| Crystal | Space group | System | Theory | Remark | Result |
|---|---|---|---|---|---|
| InGaZnO4 | P2/m | Li on Zn's site next to Mg on Zn's site, Ga and Zn ordered in rows, charge +1, spin 1, about Cs symmetry, nucleus: Ga with 4 O at 1.84 to 1.87 Å, 2.67 Å from the atom with the most spin, mean of 2 alike | DD-PBE0 on HSE06 geometries | - | nuclear quadrupole coupling constant (NQCC) of gallium-69 10.6 MHz; Voronoi atomic spin population ρ -0.004 electrons |
| formation of CuH(CH3O)I from CuI and CH3OH by gas-phase oxidative addition | - | - | PW6B95-D3(BJ)//ωB97X-D3(BJ) | the same calculation in ωB97M-V missed its lab check on activation energies | 298 K activation enthalpy for the triplet channel measured from the separated-reactant asymptote 271.7 kJ mol⁻¹ |
| layered hexagonal (held flat) Al0.75Sc0.25N with Zn on 4.17% of the cation sites and Si on 4.17% of the cation sites | - | stress-free, one quasi-random Al32Sc12Si2Zn2N48 cell | HSE06 on r2SCAN+rVV10 geometries | not checked against measurements | energy relative to the wurtzite-type (B4) structure 128.0 meV per formula unit |
| gaseous SeO2(OH) | - | name: hydroxodioxoselenium | binary-encounter-Bethe (BEB) theory on G0W0 levels//ωB97X-D3(BJ) | this method missed its lab check | maximum total EI cross section 8.26 Å² |
| extra Be atom in organosilicate glass (SiCOH) with CH2 as a quarter of its bridges | - | charge +1, mean over cells' lowest sites | DFT (r2SCAN) | the glass is a bond-switching model | q_Bader(Be) 1.52 e; N↑ − N↓ 1 μ_B |
| PdSi | Pnma | MnP-type structure, axes b < a < c, in shear on (101) along [010], other stresses relaxed | DFT-PBEsol | - | Cauchy shear stress at 1.4% shear strain 1.22 GPa; Cauchy shear stress at 3.5% shear strain 3.04 GPa; Cauchy shear stress at 7% shear strain 5.94 GPa; Cauchy shear stress at 10.5% shear strain 8.41 GPa; Cauchy shear stress at 12.2% shear strain 9.34 GPa; Cauchy shear stress at 14% shear strain 10.1 GPa |
| loss of one O atom from adsorbed CH3O to the Co/Si-terminated CoSi2(110) surface, leaving CH3* and O* | - | - | optB88-vdW//rev-vdW-DF2 | the same calculation in rev-vdW-DF2 missed its lab check | energy barrier for the surface reaction from the adsorbed initial state 1.22 eV |
| rutile SnO2 | P42/mnm | Ni on Sn's site, charge +1, spin 1/2, about C2v symmetry, nucleus: Ni with 6 O at 1.85 to 1.93 Å, part of the defect, 1.93 Å from the atom with the most spin | r2SCAN on HSE06 geometries | not checked against measurements | C_Q(⁶¹Ni) -3.88 MHz |
| (Sr, Nb) co-doped monoclinic HfO2 (P21/c) with 6.25% Sr and 12.5% Nb on the cation sites | - | stress-free, one quasi-random Hf26Nb4Sr2O64 cell | DFT-PBEsol | not checked against measurements | total energy relative to the ferroelectric orthorhombic phase (Pca21) -70.1 meV per formula unit |
| Pbcn-phase Hf0.75Zr0.25O2 with La substituting 6.25% of the cations, compensated by O vacancies at 1.56% of O sites | - | stress-free, one quasi-random Hf23Zr7La2O63 cell | HSE06 on r2SCAN+rVV10 geometries | not checked against measurements | HOMO energy relative to the polar Pca2_1 phase, anion-aligned -0.19 eV; lowest unoccupied level relative to that of the polar Pca21 phase, aligned at the anions -0.35 eV |
| initially bare Pd(111), after adsorbing 15.3 Cl per nm² | - | reaction 1/2 Cl2(g) → Cl(surface), 0.79 nm² cell | r2SCAN+rVV10 | this method missed its lab check; a rebuilt layer, which a real surface needn't reach; its electronic state is in doubt; r2SCAN+rVV10's magnetism here may be an artefact | mean energy change of the reaction on going from zero to this coverage -1.28 eV; mean differential reaction energy over the coverage step from 11.5 per nm² to this coverage -0.74 eV |
| HZO | Pc, monoclinic | Co substituting for Hf, polar orthorhombic phase, Hf and Zr in alternate (001) planes, charge -3, spin 1, about C1 symmetry, nucleus: O with 2 Zr at 2.09 to 2.14 Å and 1 Hf at 2.16 Å, 2.42 Å from the atom with the most spin | hybrid DFT (HSE06) | - | ¹⁷O A_iso -8.55 MHz; anisotropic ¹⁷O hyperfine coupling constant b (A∥ = a + 2b) -1.36 MHz; oxygen-17 quadrupole coupling constant (QCC) -1.13 MHz; η_EFG 0.69; Voronoi atomic spin population ρ 0.011 electrons; spin-up minus spin-down s occupation in the atom's PAW sphere 0.002 electrons |
| trigonal lithium niobate | - | Re substituting for Nb | r2SCAN with HSE06 band edges | a charge may not be stable; such peaks were too low in GaN | PL band maximum ħω_max for radiative capture of a VBM hole in charge state +1 2.14 eV |
| amorphous Ga-Zn oxide (Ga:Zn = 1:5) | - | Zn atom (bonded to 4 O; 3.90 Å from the defect) at interstitial H (charge -1; as H on metal; nearest metals Zn at 1.6 Å, Ga at 2.6 Å, Zn at 2.7 Å, Zn at 3.0 Å and Ga at 3.0 Å) | DFT (r2SCAN) | such values missed their lab check; a learned potential made the glass; usually not the lowest form at this charge; includes a lasting rearrangement of the glass | C_Q (e²qQ/h) of ⁶⁷Zn 13.9 MHz; quadrupolar asymmetry 0.68 |
| Si3N4 on the polar planes of GaN | - | N atom (bonded to 3 Si at 1.70 to 1.78 Å; 1.8 Å from the defect's centre; 3.7 Å into the amorphous Si3N4 from the interface at the N face (000-1) of GaN) at a Si dangling bond (backed by three N) (charge 0; spin moment 1 μB; 5.1 Å into the amorphous Si3N4 from the interface at the N face (000-1) of GaN) in a stack | HSE06 ΔSCF | atoms' shifts narrowly missed their lab check; one small model of the interface; the mean of any spin-split line | N 1s BE shift vs. the same atom without the defect -0.05 eV |
| titanium-doped ZrO2 in the polar Pca2_1 phase, Ti on 12.5% of cation sites | - | (001) film at +2% biaxial strain, one quasi-random Zr28Ti4O64 cell, uniform polarization reversal with oxygen crossing the cation planes, through Pbcm | DFT-PBEsol | the same calculation in r2SCAN+rVV10 missed its lab check; real films switch at far lower fields | forward intrinsic coercive field (maximum-slope estimate from the switching path) 12.8 MV/cm; E_c,int from the path's maximum slope, backward direction 12.9 MV/cm |
| CH3 adsorbed on the (0001) surface of ruthenium precovered with 1.3 dmpd per nm² | - | 1.59 nm² cell, dmpd: 2,4-dimethylpentadienyl | rev-vdW-DF2 | - | shortest C–Ru bond length between adsorbate and surface 2.28 Å; adsorbate C–H bond length 1.12 Å |
| inward diffusion of N at the ferromagnetic Co(0001) surface | - | the most weakly bound atom of an adsorbed layer of 4.2 N atoms/nm² (2 per cell), with the others left on the surface, from its most stable site on the surface to that up to 2.15 Å deep | BEEF-vdW on rescaled rev-vdW-DF2 geometries | not checked against measurements; a lower route may have been missed | overall classical barrier height (ZPE excluded) 1.42 eV |
| the aqueous cleavage of the Ge-O bond of GeF3-OSi(OH)3 (a cluster model of a silicate of Ge) by HF with H3O⁺ | - | 3 further explicit waters, etchant at 1 mol/L, its parts already together, associative path | ωB97M-V/SMD//B3LYP-D4 | this method missed its lab check; the change with temperature is unreliable | effective activation Gibbs energy at 80 °C (maximum rise above the lowest preceding minimum, reactants included) 40.1 kJ mol⁻¹; lg(k/s⁻¹) per bond from Eyring theory at 80 °C and c(preassociated etchant) = 1 mol/L 6.9 |
| cell of 16 CaO formula units in the NaCl structure with 1 Sr substituting for Ca | - | stress-free, space group Im-3m | r2SCAN+rVV10 | not checked against measurements | effective coordination number of Sr 6; largest strontium shift from the ideal position 0.00 Å; largest oxygen shift from the ideal position 0.07 Å |
| Ga7AlAs8 | F-43m | K on Al's site, an ordered alloy, in the growth that favours it most, with chemical potentials relative to the elements of -1.08 eV for K and -1.06 eV for Al | r2SCAN with HSE06 band edges | not converged with the cell's size; not checked against measurements | formation energy at the VBM for charge state +2 4.25 eV; formation energy at the VBM for charge state 0 3.61 eV; formation energy at the VBM for charge state -2 5.18 eV |
| amorphous In-Ga-Zn oxide (In:Ga:Zn = 3:2:1) | - | O atom (neighbours In at 2.09 Å (which has 5 O), In at 2.09 Å (5 O), Zn at 2.17 Å (5 O), In at 2.39 Å (7 O)), defect-free, quenched sample 6, 1 eV broadening, energy scale calibrated to ZnO's measured peak | LAK with a full core hole on r2SCAN geometries | such values missed their lab check; a learned potential made the glass | onset energy of the oxygen K-edge NEXAFS spectrum at the 0.25 Mb level 531.39 eV; center of mass of the O K-edge XAS spectrum between 528 and 548 eV 538.46 eV; O K-edge XANES peak energy (peak 1 of 5) 533.0 eV; energy of the 2nd of 5 maxima in the oxygen K-edge X-ray absorption spectrum 535.7 eV; hν at O K-edge XAS peak 3 of 5 540.1 eV; energy of the 4th of 5 peaks in the oxygen K-edge X-ray absorption spectrum 542.1 eV |
| a-InGaZnO (In:Ga:Zn = 2:3:1) | - | In atom (bonded to 4 O; to 5 O without the defect; 2.37 Å from the defect) at an O vacancy holding one H (charge +1; as H on metal; the missing O was bonded to 2 In and 2 Ga; nearest metals Ga at 1.9 Å, Ga at 2.2 Å, In at 2.4 Å, In at 2.4 Å and Zn at 3.5 Å) | DFT (r2SCAN) | such values missed their lab check, which had only other elements; a learned potential made the glass | C_Q(¹¹⁵In) 417 MHz; quadrupolar asymmetry 0.58 |
| β-Si3N4 (10-10) surface without adsorbates | - | C atom (in C2H6N; bonded to 3 H and N; one of 2 alike) of reacted Hf(NMe2)4 (split into C6H17HfN3 (on N and Si), H (on N) and C2H6N (on Si)), coverage 0.76 per nm² | r2SCAN on r2SCAN+rVV10 geometries | other products may be lower | Bader atomic charge q(C) in the electronic ground state 0.37 e; C Bader charge (core-hole state, incl. hole charge) -0.79 e; increase in the adsorbate's Bader electron population with the core hole (an overestimate of the charge transfer) 0.17; difference between the highest and lowest initial-state C 1s shifts of like atoms 0.24 eV |
| a shorted capacitor of polar (Pca21) Hf0.5Zr0.5O2 (001) between Si-ended CoSi2(001) electrodes | - | 8 cation planes thick, ordered alloy, fluorite-type CoSi2 strained to fit the film, abrupt single-domain model, polarization counted from cubic fluorite, with 1/2 O added and 1/2 H added for each outermost cation at its top interface, polarized toward the top interface | LDA on r2SCAN+rVV10 geometries | the same calculation in HSE06 missed its lab check; the electrode is strained by up to 5.1%; an electrode reconstructed; electrons in the film probably pin an interface's barrier | Φ_n (P pointing away from the interface) 1.09 eV; electron barrier Φ_e at the interface with positive bound polarization charge 0.34 eV; p-type SBH (polarization away from the interface) 2.87 eV; p-type Schottky barrier with polarisation pointing towards the interface 3.62 eV |
| GaN(10-10) (clean surface) | - | O atom (bonded to H and O, and to Ga of the surface) of intact adsorbed H2O2, coverage 1.01 per nm² | r2SCAN ΔSCF on r2SCAN+rVV10 geometries | not checked against measurements; at best metastable, as a reacted form is lower; less sure, as electrons probably drifted into a level that the hole pulls down | O 1s XPS chemical shift vs. O bonded to both H and O in the free H2O2 molecule -1.31 eV; screening part of the O 1s BE shift vs. the O with H and O neighbors in gaseous H2O2 -3.08 eV |
| alpha-Al2O3 | R-3c | Ga on Al's site next to interstitial H, net spin 0 μB at charge -1 and 1 μB at charge -2 | DFT (r2SCAN) | - | mass-weighted displacement ΔQ between charge states -1 and -2 2.23 amu^½ Å; max. atomic displacement, -1/-2 0.18 Å |
| monoclinic HfO2 | P21/c | Zr on Hf's site next to interstitial Li, charge +1, atom: O with 1 Li at 1.81 Å, 2 Hf at 2.11 Å and 1 Zr at 2.18 Å, 1.8 Å from the defect | HSE06 ΔSCF on r2SCAN geometries | such values missed their lab check | O 1s binding energy shift with respect to the corresponding site in the pristine bulk 0.45 eV; O 1s core-level shift with respect to the site-averaged pristine bulk value 0.19 eV |
| monoclinic BiSbTe3 | P2/m, monoclinic | Si substituting for Sb, an ordered alloy, in the growth that favours it most, with chemical potentials relative to the elements of -0.42 eV for Si and -0.33 eV for Sb | r2SCAN+rVV10 with HSE06 band edges | an unsure finite-size correction; not checked against measurements | formation energy at the VBM for charge state +1 1.00 eV; formation energy at the VBM for charge state -1 1.21 eV; formation energy for E_F in the middle of the band gap 0.90 eV |
| oxygen vacancy near the interface of a HfO2/SiO2 bilayer on (001)-oriented Si0.75Ge0.25 strained to the lattice parameter of Si | - | 0.7 Å into the amorphous SiO2 from interface 1, the upper (001) face of Si0.75Ge0.25 against SiO2, total charge 0, reaction: Si-Si + H2O → Si-OH + H-Si | HISS + transition-state theory with a kT/h prefactor | one path at one site in one model; not checked against measurements | log10(k_forward [s⁻¹]), ZPE included, at 125 °C 3.6; log10(k_forward [s⁻¹]), ZPE included, at 400 °C 7.7; decadic logarithm of the ZPVE-corrected rate constant of the reverse reaction in s⁻¹ at 125 °C -17.5; decadic logarithm of the ZPVE-corrected rate constant of the reverse reaction in s⁻¹ at 400 °C -4.8 |
| reaction Rh(acac)3* → Rh(CH3C(O)CHC(CH2)O)(acac)2* + H* on Rh(211) precovered with 11.2 B per nm² | - | 1.78 nm² cell, acac: acetylacetonate | rev-vdW-DF2 | this method missed its lab check on clean surfaces' barriers | transition-state level on the energy profile, with the gas-phase reactant as zero -1.84 eV; ΔE_TS relative to the clean surface (gas-phase reference for both) 0.57 eV |
| amorphous In-Ga-Zn oxide (In:Ga:Zn = 2:1:1) | - | O atom (bonded to 2 In and 1 Ga; to 2 In, 1 Ga and 1 Zn without the defect; 2.45 Å from the defect) at an O vacancy (charge +2; the missing O was bonded to 1 In, 2 Ga and 1 Zn; nearest metals Ga at 2.1 Å, Ga at 2.3 Å, In at 2.7 Å, Ga at 3.0 Å and Zn at 3.0 Å) | DFT (r2SCAN) | not checked against measurements; a learned potential made the glass; includes a lasting rearrangement of the glass; without the cell's charged background, about 0.2 eV higher per unit of positive charge; with the core hole its sign may differ | O 1s binding energy shift in the initial-state approximation, relative to the O mean in the pristine film 0.10 eV; change in the atom's initial-state O 1s binding energy on introducing the defect -0.10 eV |